Computed values

1. Cr2B (space group Fddd), (013) surface: r2SCAN meta-GGA work function 4.7 eV [experiment: Cr2B (Fddd): work function 2.46 eV (extrapolated to 0 K from linear high-temperature dependence)]
2. TiNi6Zn5 (space group P2/m), (12-2) surface, no spin: r2SCAN meta-GGA work function 4.5 eV
3. NiPdSb6 (space group C2/m), (100)-oriented surface, ISPIN = 1: r2SCAN+rVV10 work function 4.5 eV
4. Sc2CdGe2 (space group P4/mbm), (201)-oriented surface: r2SCAN meta-GGA work function 4.0 eV
5. PrSn3 (space group Pm-3m), (111)-oriented surface: DFT-LDA work function 4.1 eV
6. ScZr5N6 (space group C2/m), (10-1)-oriented surface: r2SCAN meta-GGA work function 2.0 eV
7. TiAlSi (space group Cmcm), (021)-oriented surface: r2SCAN meta-GGA work function 4.2 eV
8. Mn2Pd7Au3 (space group Fmmm), (012) surface: r2SCAN meta-GGA work function 4.8 eV
9. skutterudite Sn3Ir2Se3 (space group R-3), (10-11) surface: r2SCAN+rVV10 work function 4.6 eV
10. Cu6Al5 (space group Cmmm), (100) surface: r2SCAN meta-GGA work function 4.7 eV
11. Zr2IrAl3 (space group R-3m), (01-15) surface: r2SCAN meta-GGA work function 4.0 eV
12. Sc5Se2 (space group C2/c), (100)-oriented surface: r2SCAN meta-GGA work function 3.2 eV
13. CaAu2Si (space group P2_1/c), (011)-oriented surface: r2SCAN meta-GGA work function 3.9 eV
14. TaW3 (space group Fm-3m), (331) surface: r2SCAN+rVV10 work function 4.5 eV
15. CeCoAl (space group C2/m), (20-1)-oriented surface, ISPIN = 1: r2SCAN meta-GGA work function 2.5 eV
16. ThPd2Si2 (space group I4/mmm), (112)-oriented surface: r2SCAN meta-GGA work function 4.1 eV
17. NaPt4Si4 (space group I422), (310)-oriented surface: r2SCAN meta-GGA work function 4.2 eV
18. WMoNiP3 (space group C2/m), (111)-oriented surface, ISPIN = 1: r2SCAN meta-GGA work function 5.1 eV
19. LaCo3Ga2 (space group P6/mmm), (20-21) surface: r2SCAN meta-GGA work function 3.8 eV
20. tetragonal NbRu, (211)-oriented surface: r2SCAN meta-GGA work function 4.0 eV
21. Ta2Be3 (space group Cmcm), (170)-oriented surface: r2SCAN meta-GGA work function 4.8 eV
22. CrAu4 (space group I4/m), (301)-oriented surface: r2SCAN+rVV10 work function 4.8 eV
23. Sc2BC2 (space group I4/mmm), (110) surface: r2SCAN+rVV10 work function 3.3 eV
24. FeCo3Al2 (space group P4/mmm), (110)-oriented surface: RPBE work function 4.7 eV